Formula & System & Theory & Remark & Result \\
\hline
dehydrated surface of amorphous SiO$_2$ bearing strained, exposed Si centers and 1.4 free OH groups per square nanometer & bis(ethylcyclopentadienyl)ruthenium adsorbed on a full inhibitor layer of aniline (bound by aniline → C6H6N* + H*; 1.4 per nm²), 1.45 nm² supercell, gas pressure 10 Pa & transition-state theory on HSE06-D3(BJ)//r²SCAN+rVV10 & not checked against measurements; one patch of a glass that a learned potential made; the slab has a lower form; with estimated vibrations & log10 of the equilibrium fractional coverage by the intact molecule, ignoring reactions (250 °C) -5.0 \\
amorphous Si3N4 with 4.3 NH2 and 4.3 NH per nm², carrying the product of N-H* + CoCp2 → N-Co(C5H5)* + CpH & H2 adsorbed, 1.16 nm² supercell, gas pressure 10 Pa & transition-state theory on r²SCAN+rVV10 & not checked against measurements; a bond of the adsorbed molecule is much longer than in the gas; includes a rearrangement of the surface; one patch of a glass that a learned potential made; the precursor's own reaction is doubtful; the reference surface relaxed to a lower form; the slab has a lower form & log10 of the equilibrium fractional coverage by the intact molecule, ignoring reactions (250 °C) -7.8 \\
amorphous HfO$_2$ with 6.7 OH/nm² & ZrCl4 adsorbed on a full inhibitor layer of aniline (bound by aniline + OH* → C6H6N* + H2O; 4.2 per nm²), 1.19 nm² supercell, gas pressure 10 Pa & transition-state theory on r²SCAN+rVV10 & not checked against measurements; one patch of a glass that a learned potential made; with estimated vibrations & log10 of the equilibrium fractional coverage by the intact molecule, ignoring reactions (250 °C) -8.3 \\
Ru(0001) (clean surface) & H2O adsorbed on a full inhibitor layer of pivalic acid (bound by tBuCOOH → C5H9O2* + ½ H2; 3.8 per nm²), 1.57 nm² supercell, gas pressure 10 Pa & transition-state theory on r²SCAN+rVV10 & this method missed its lab check on layers' densities and losses & log10 of the equilibrium fractional coverage by the intact molecule, ignoring reactions (250 °C) -2.5 \\
Mo(110)-(2×1)-O (0.5 ML, threefold hollow sites) & MoF6 adsorbed, 1.12 nm² supercell, gas pressure 10 Pa & transition-state theory on rev-vdW-DF2//r²SCAN+rVV10 & not checked against measurements; includes a rearrangement of the surface & log10 of the equilibrium fractional coverage by the intact molecule, ignoring reactions (250 °C) 0.0 \\
clean TiN(100) & MoCl5 adsorbed on a full inhibitor layer of butylsilane (bound by SiH3(nBu) → SiC4H11* + ½ H2; 5.6 per nm²), less one molecule per cell,, 1.78 nm² supercell, gas pressure 10 Pa & transition-state theory on optB88-vdW//r²SCAN+rVV10 & not checked against measurements; the adsorbed precursor is ionized, so this holds only at about one per cell; with estimated vibrations & log10 of the equilibrium fractional coverage by the intact molecule, ignoring reactions (400 °C) -5.0 \\
Pt(111) (clean surface) & HfCl4 adsorbed on a full inhibitor layer of trimethoxy(propyl)silane (bound by Si(nPr)(OMe)3 → SiC6H15O3* + ½ H2; 1.8 per nm²), 1.67 nm² supercell, gas pressure 10 Pa & transition-state theory on optB88-vdW//r²SCAN+rVV10 & not checked against measurements; with estimated vibrations & log10 of the equilibrium fractional coverage by the intact molecule, ignoring reactions (250 °C) -0.6 \\
W(110) (clean surface) & SiH3(NSi2H6) adsorbed on a full inhibitor layer of aniline (bound by aniline → C6H6N* + ½ H2; 2.7 per nm²), 1.48 nm² supercell, gas pressure 10 Pa & transition-state theory on r²SCAN+rVV10 & not checked against measurements; it binds more strongly between the inhibitors; with estimated vibrations & log10 of the equilibrium fractional coverage by the intact molecule, ignoring reactions (250 °C) -6.6 \\
bare TaN(100), cubic phase, distorted & MoO2Cl2 adsorbed on a full inhibitor layer of aniline (bound by aniline → C6H6N* + ½ H2; 3.9 per nm²), 1.54 nm² supercell, gas pressure 10 Pa & transition-state theory on r²SCAN+rVV10 & not checked against measurements; its electronic state is in doubt; the adsorbed precursor is ionized, so this holds only at about one per cell; the ideal slab's distortion is peculiar to this cell; with estimated vibrations & log10 of the equilibrium fractional coverage by the intact molecule, ignoring reactions (400 °C) -2.2 \\
Si(100)-(2×1), with one NH2 and one H on each dimer, and every NH2 on the same side of the row & tricarbonyl(trimethylenemethane)ruthenium adsorbed on a full inhibitor layer of butanethiol (bound by BuSH + NH2* → C4H9S* + NH3; 3.4 per nm²), less one molecule per cell,, 1.18 nm² cell, gas at 10 Pa & transition-state theory on rev-vdW-DF2//r²SCAN+rVV10 & not checked against measurements; with estimated vibrations & log10 of the equilibrium fractional coverage by the intact molecule, ignoring reactions (250 °C) -9.2 \\
Cu(111) (clean surface) & tetrakis(dimethylamido)hafnium adsorbed on a full inhibitor layer of butanoic acid (bound by nPrCOOH → C4H7O2* + ½ H2; 6.1 per nm²), less one molecule per cell,, 1.48 nm² supercell, gas pressure 10 Pa & transition-state theory on r²SCAN+rVV10 & not checked against measurements; with estimated vibrations & log10 of the equilibrium fractional coverage by the intact molecule, ignoring reactions (250 °C) -10.1 \\
disordered RuO$_2$ layer on Ru(0001), with 3.8 OH per nm² (a model of ruthenium's native oxide) & tris(acetylacetonato)ruthenium adsorbed, 1.57 nm² supercell, gas pressure 10 Pa & transition-state theory on r²SCAN+rVV10 & not checked against measurements; one patch of a glass that a learned potential made & log10 of the equilibrium fractional coverage by the intact molecule, ignoring reactions (250 °C) -0.5 \\
Cl-terminated Si$_{0.5}$Ge$_{0.5}$(100)-(2×1) (one Cl per dimer atom) & GeCl4 adsorbed, 1.22 nm² supercell, gas pressure 10 Pa & transition-state theory on ωB97M-V//r²SCAN+rVV10 & not checked against measurements; one random arrangement of the alloy & log10 of the equilibrium fractional coverage by the intact molecule, ignoring reactions (250 °C) -9.4 \\
clean (001) surface of C54-TiSi$_2$ & tetrakis(dimethylamido)hafnium adsorbed on a full inhibitor layer of acetic acid (bound by AcOH → C2H3O2* + H*; 3.2 per nm²), less one molecule per cell,, 1.57 nm² supercell, gas pressure 10 Pa & transition-state theory on r²SCAN+rVV10 & not checked against measurements; the slab has a lower form; with estimated vibrations & log10 of the equilibrium fractional coverage by the intact molecule, ignoring reactions (250 °C) 0.0 \\
amorphous Al$_2$O$_3$ with 7.2 OH/nm² & MoCl5 adsorbed on a full inhibitor layer of phenylphosphonic acid (bound by PhPO3H2 + OH* → PC6H6O3* + H2O; 3.6 per nm²), less one molecule per cell,, 1.11 nm² supercell, gas pressure 10 Pa & transition-state theory on HSE06-D3(BJ)//r²SCAN+rVV10 & not checked against measurements; one patch of a glass that a learned potential made; the reference layer relaxed to a lower form; the slab has a lower form; with estimated vibrations & log10 of the equilibrium fractional coverage by the intact molecule, ignoring reactions (400 °C) -5.8 \\